Computed values

At the PBEsol level, LiBaGe2 (Pnma) (r2SCAN-relaxed structure, b < a < c) shows an average Fermi velocity of 5.88 ×10⁵ m/s.

At the PBEsol level, AlN (wurtzite), B content 12.5% and Gd content 12.5% of cation sites (single-domain, fully relaxed Al36B6Gd6N48 supercell, one special quasi-random structure) (remark: the same calculation in r2SCAN+rVV10 missed its lab check) shows a d33 of 10.4 pm/V, a d31 of -4.7 pm/V, a d15 of -6.1 pm/V and a film piezoelectric modulus d33,f under substrate clamping, along c of 6.08 pm/V.

At the r²SCAN on r²SCAN+rVV10 geometries level, a surface Co atom (bonded to 7 Si, and to C of the adsorbate; 0.2 Å below the adsorbate-free surface's top heavy atom) beside intact adsorbed Mo(CO)6 on uncovered (111) face of CoSi2 with a terminal silicon–cobalt–silicon trilayer (adsorbed at a surface density of 0.91 × 10¹⁴ per cm²) (remark: at best metastable, as a reacted form is lower) shows a Bader atomic charge q(Co) in the electronic ground state of -0.60 e and a Bader atomic charge q(Co) in the core-hole final state, hole charge counted of -0.43 e.

At the DD-r²SCAN level, a pair made of a substitutional Al atom and the Cu interstitial in diamond cubic Si (Fd-3m) (minimum-energy configuration at every charge state) shows a lowest principal elastic dipole moment at charge 0 (positive sign: defect expands the lattice) of 5.1 eV, a middle principal value of the elastic dipole tensor Pij at q = 0 (positive = expands the crystal) of 5.1 eV and an elastic dipole tensor, max. principal value (q = 0, > 0 for expansion) of 7.8 eV.

At the HSE06 on r²SCAN geometries level, an O atom (bonded to 1 In, 1 Ga and 2 Zn at 1.94 to 2.16 Å) in reduced-density amorphous InGaZnO4 (ρ = 5.24 g cm⁻³) (melt-quench model no. 1, without defects) (remark: such values missed their lab check; a learned potential made the glass; the sign means little, as η is near 1) shows a ¹⁷O quadrupole coupling constant (C_Q) of 2.93 MHz.

At the optB88-vdW//rev-vdW-DF2 level, BH3* → BH2* + H* on W(110) (remark: the same calculation in rev-vdW-DF2 missed its lab check) shows a reaction barrier measured from the adsorbed reactant of 0.41 eV and a transition-state energy relative to the gas-phase reactant of -2.54 eV.

According to rev-vdW-DF2, the reaction MoOI* → MoO* + I* on Si-terminated Mo3Si(110) (remark: this method missed its lab check) has a reaction barrier measured from the adsorbed reactant of 0.59 eV.

At the PBEsol on rescaled r²SCAN geometries level, the V_N–O complex in TaN (P-6m2) (oxygen with 6 Ta and 8 N in its coordination shell) (remark: not checked against measurements) shows a ZPE-uncorrected E_bind(O_i–vacancy) with attraction taken as positive of 5.92 eV and an Eb(O–vacancy) for interstitial O (positive = bound, incl. r²SCAN ZPE) of 5.97 eV.

According to ωB97M-V/C-PCM//B3LYP-D4, Si-N bond scission by aqueous H3PO4 in Si(OH)F2-NHSiH3 (a model cluster for Si3N4) (3 extra explicit H2O, [etchant] = 1 M, associative pathway) (remark: this method missed its lab check; the change with temperature is unreliable; ωB97M-V's Si-N barriers are far below those from measured etch rates) has a log10 of the Eyring rate constant per bond (s⁻¹) at 80 °C and 1 M etchant of 6.0 and a log10 of the Eyring rate constant per bond (s⁻¹) at 160 °C and 1 M etchant of 5.0.

According to r2SCAN, V_Pd on the Pd/Si-terminated (11-21) surface of Fe2P-type Pd2Si (topmost atoms moved to the most favorable positions found, as-cut periodicity retained) (remark: not checked against measurements; the crystal distorts easily, so it may depend on the cell; the path runs obliquely to this direction) has an absolute value of the imaginary vibrational frequency at the transition state, across [11-2] of 2.5 THz.

According to r²SCAN-D4//ωB97X-D3(BJ), dissociative electron ionisation of isolated SiF3(NH2) (products: SiF3, NH2⁺, 2 e⁻) (remark: not checked against measurements) has an Eth (thermochemical, 0 K) of 15.88 eV.

According to r²SCAN+rVV10, polar orthorhombic (Pca21) ZrO2 with Al on 6.25% of the cation sites and compensating vacancies on 1.56% of the O sites (clamped to the polar phase's (001) plane at 0% biaxial strain, in its own lowest orientation, one quasi-random Zr30Al2O63 cell) (remark: not checked against measurements) has a shortest cell edge in the pseudocubic setting of 5.044 angstrom, an intermediate pseudo-cubic cell parameter of 5.070 angstrom and a longest pseudocubic lattice parameter of 5.257 angstrom.

At the harmonic transition-state theory on r²SCAN+rVV10//rev-vdW-DF2 level, CHCHCH(a) → C2H2(a) + CH(a), NiSi(111), Ni/Si termination (remark: the same calculation in rev-vdW-DF2 missed its lab check on barriers; a much lower path may exist) shows a log10(k1/s⁻¹), forward step, T = 200 °C of -3.4, a log10(k1/s⁻¹), forward step, T = 300 °C of -0.6, a log10(k1/s⁻¹), forward step, T = 400 °C of 1.4 and a lg(k_rev/s⁻¹) at 300 °C, site-normalised, unit coverages of -0.5.

According to ωB97M-V//ωB97X-D3(BJ), the product complex of the gas-phase abstraction TaCl5 + CH3 → TaCl4 + CH3Cl (doublet) (remark: not checked against measurements; strong spin-orbit coupling is left out) has a ΔH_298 with respect to the isolated reactants of -48.8 kJ/mol.

At the HSE06 on r²SCAN geometries level, an O atom (bonded to 1 In and 2 Ga; to 1 In and 1 Ga without the defect; 2.62 Å from the defect) at interstitial H (charge -1; as H on metal; nearest metals Ga at 1.6 Å, Ga at 2.5 Å, In at 2.7 Å, Ga at 2.9 Å and Ga at 3.4 Å) in amorphous multicomponent oxide with In, Ga and Zn cations in a mole ratio of 1:4:1 (remark: such values missed their lab check; a learned potential made the glass; usually not the lowest form at this charge) shows a ¹⁷O quadrupole coupling constant (C_Q) of 4.53 MHz.

According to ωB97M-V//ωB97X-D3(BJ), the gas-phase ion-pair formation e⁻ + GaH2(NHMe) → GaH(NHMe)⁺ + H⁻ + e⁻ (remark: not checked against measurements) has an Eth (thermochemical, 0 K) of 9.34 eV.

According to r2SCAN, an In atom (bonded to 5 O; 3.76 Å from the defect) at an O vacancy holding one H (charge +1; as H on metal; the missing O was bonded to 3 In and 1 Ga; nearest metals In at 2.0 Å, In at 2.2 Å, In at 2.3 Å, Ga at 2.9 Å and In at 3.7 Å) in amorphous In-Ga oxide (In:Ga = 3:1) (remark: such values missed their lab check, which had only other elements; a learned potential made the glass) has a ¹¹⁵In C_Q of 345 MHz and a ηQ of 0.29.

At the r²SCAN with spin–orbit coupling level, tetragonal Pt3Al (P4/mbm) (r2SCAN-optimized geometry) shows an areal ballistic conductance for transport normal to the (001) plane of 0.362 ×10¹⁵ S/m², an areal ballistic conductance for transport normal to the (100) plane of 0.484 ×10¹⁵ S/m², an areal ballistic conductance for transport normal to the (110) plane of 0.500 ×10¹⁵ S/m², an areal ballistic conductance for transport normal to the (101) plane of 0.468 ×10¹⁵ S/m² and an areal ballistic conductance for transport normal to the (111) plane of 0.484 ×10¹⁵ S/m².

At the r²SCAN ΔSCF level, a pair made of C on the B site and the H interstitial in BN (F-43m) (charge 0, atom: C with 1 H at 1.08 Å and 3 N at 1.48 Å, part of the defect) (remark: such values missed their lab check) shows a C 1s core-level shift with respect to C_N in the -1 charge state of 5.45 eV, a C 1s BE shift due to initial-state effects, relative to the C-on-N defect at q = -1 of 5.47 eV and a final-state contribution to the C 1s core-level shift relative to C on the N site in charge state -1 of -0.02 eV.

According to r2SCAN, ZrNiSb (Pnma) (r2SCAN-relaxed structure, b < a < c) has an areal ballistic conductance for transport normal to the (001) plane of 0.281 ×10¹⁵ S/m², an areal ballistic conductance for transport normal to the (100) plane of 0.427 ×10¹⁵ S/m², an areal ballistic conductance for transport normal to the (010) plane of 0.332 ×10¹⁵ S/m², an areal ballistic conductance for transport normal to the (110) plane of 0.346 ×10¹⁵ S/m², an areal ballistic conductance for transport normal to the (101) plane of 0.383 ×10¹⁵ S/m² and an areal ballistic conductance for transport normal to the (011) plane of 0.323 ×10¹⁵ S/m².

According to PBE0-D3(BJ)//ωB97X-D3(BJ), the gas-phase dissociation RuI2(CO)4 → RuI(CO)4 + I (remark: not checked against measurements) has a BDE(0 K) of 2.15 eV.

At the r²SCAN+rVV10 level, the polar Pca2₁ phase of ZrO2 with 9.38 cat.% Co and compensating vacancies on 4.69% of O sites (fully relaxed Zr29Co3O61 supercell, one special quasi-random structure) shows an effective coordination of Co atoms of 5.2, a mean bond length around Co of 2.075 angstrom, an effective coordination of Zr atoms of 6.5, a mean bond length around Zr of 2.133 angstrom, an effective coordination of O atoms of 3.4 and a mean bond length around O of 2.130 angstrom.

According to r²SCAN+rVV10, a single Cu adatom on Cu(111) with Ir in a quarter of its top layer (remark: the added element's arrangement is assumed) has a nearest-neighbour distance to Cu at the saddle point for the most facile hop of 2.32 angstrom, a perpendicular height at the transition state for the most favourable hop, referenced to the clean surface's highest atom of 1.75 angstrom, a QTAIM (Bader) charge at the saddle point of the lowest-barrier hop of 0.16 e and a magnitude of the adatom's Hirshfeld magnetic moment (spin only) at the easiest hop's transition state of 0.00 Bohr magnetons.

According to ωB97M(2)//PBE0-D3(BJ), the gas-phase reaction P(OH)2 → P(OH) + OH (remark: not checked against measurements) has a bond-breaking enthalpy at 298 K of 398.9 kJ/mol.

According to r²SCAN+rVV10//rev-vdW-DF2, the reaction SiHCl3* → SiCl3* + H* on Si-terminated C54-TiSi2(111) precovered with 8.8 Si per nm² (1.36 nm² cell) (remark: the same calculation in rev-vdW-DF2 missed its lab check on clean surfaces' barriers; the clean surface's value is doubtful; it binds differently on the clean surface) has a TS energy shift, covered minus clean surface, gas-referenced of 0.95 eV.

According to scalar-relativistic LDA, an isolated neutral Mo–W atom pair (lowest-energy state found, with respect to the isolated atoms) (remark: not checked against measurements) has an interaction potential at an internuclear distance of 0.35 Å of 10370.2 eV, an interaction potential at an internuclear distance of 0.4 Å of 7102.1 eV, an interaction potential at an internuclear distance of 0.45 Å of 4963.9 eV, an interaction potential at an internuclear distance of 0.5 Å of 3489.7 eV, an interaction potential at an internuclear distance of 0.6 Å of 1842.1 eV and an interaction potential at an internuclear distance of 0.7 Å of 1047.0 eV.

According to r²SCAN on r²SCAN+rVV10 geometries, intact adsorbed SiCl2 on a-SiO2 with OH coverage of 4.1 nm⁻² (adsorbed at a surface density of 0.69 × 10¹⁴ per cm²) (remark: one small patch, and a learned potential made the glass; the surface is metastable, as it has a lower form; at best metastable, as a reacted form is lower) has a change in the vacuum energy level from the adsorbate-free to the adsorbate-covered surface of 0.49 eV.

At the r²SCAN+rVV10 level, one iridium atom on an unsupported 1T-phase PtS2 monolayer with one sulfur vacancy on the upper side (remark: this method missed its lab check) shows a binding energy at the most stable site, relative to the free atom (positive = bound) of 5.49 eV, a transition-state energy for penetration relative to the free atom of -3.15 eV, a lowest-energy-site energy with respect to bulk iridium of 2.10 eV, a transition-state energy of through-layer migration, bulk iridium as reference of 4.43 eV, an energy change from an adatom on the pristine sheet to the most stable site of -1.93 eV and an energy relative to an adatom on the pristine sheet at the transition state for passing through of 0.41 eV.

According to HSE06-D3//r²SCAN+rVV10, benzotriazole adsorbed on hydroxylated monoclinic HfO2(-111), with 2.3 terminal OH and 2.3 bridging OH per nm² (intact molecule, surface coverage 0.76 nm^-2) (remark: not checked against measurements) has an electronic adsorption energy ΔE_ads, exothermic negative of -1.77 eV.

According to HSE06 on r²SCAN geometries, Si3Ge in the P-4m2 structure with 3.12% substitution of Ge by Sb (3.8×10²⁰ cm⁻³) (ordered alloy supercell, periodic charge-neutral doping, pristine r2SCAN lattice constants, SOC not included) (remark: this method missed its lab check; the sampled k-points may miss some valleys) has an optical effective mass of the undoped host with the same number of electrons added in a jellium background of 0.419 m₀ and an unscreened ħω_p (undoped host, same electron count, jellium background) of 1.11 eV.

At the PBE0-D3(BJ)//ωB97X-D3(BJ) level, H⁺ fragment ion production via e⁻ + InH2(PH3) → InH(PH3) + H⁺ + 2e⁻ in the gas phase (remark: not checked against measurements) shows an Eth (thermochemical, 0 K) of 15.19 eV.

At the optB86b-vdW level, AbC CbA-stacked bilayer PtSe2 with antiparallel layer orientation (under a normal load of 2 GPa, stacking sequence read from the bottom, uppercase = anion) (remark: not checked against measurements; sensitive to the choice of valence shells) shows an energy (enthalpy) with respect to AbC AcB stacking of 259.82 meV per unit cell and a spacing of the atomic planes bounding the van der Waals gap of 3.450 angstrom.